First-principles data

Measurements on CaSiN2 (orthorhombic, Pbca) at ambient pressure find an optical gap of 4.16 eV (powder, diffuse reflection spectrum). DFT-HSE06 predicts that CaSiN2 (space group I-42d) (at 15 gigapascals) has a calculated energy gap of 5.6 eV. HSE06+D3 predicts that Zr3S2Se4 (space group R3) (under uniaxial strain of -1% in the [0001] direction) has a calculated energy gap of 1.2 eV. DFT-HSE06 gives Ir2InGa (space group P4/mmm) a calculated energy gap of 0.0 eV. evGW0@r2SCAN gives Ba3SSe2 (space group P-3m1) (lattice fixed to that of Pb3SSe2) a calculated energy gap of 2.8 eV. BLYP gives MgTiPtCu (space group F-43m) a calculated energy gap of 0.0 eV. Measurements on unstrained KTaO3 (perovskite, Pm-3m) find a band gap of 3.5 eV. GW (G0W0 from PBE) predicts that cubic KTaO3 (under uniaxial strain of +2.4% in the [001] direction) has a calculated energy gap of 3.3 eV. DFT-HSE06 gives HfSi2GeO8 (space group Cmm2) a calculated energy gap of 4.7 eV. WC predicts that Ti4CO (space group P2/m) has a calculated energy gap of 0.0 eV.